Calculated properties

Q: What does DFT (PBEsol) give for SiSn in #216?
A: The G<sub>Hill</sub> is 38.56 GPa, the Young's modulus E in the Hill approximation is 95.74 GPa, the second-order elastic constant C<sub>11</sub> is 98.39 GPa, the second-order elastic constant C<sub>12</sub> is 43.42 GPa and the second-order elastic constant C<sub>44</sub> is 48.38 GPa.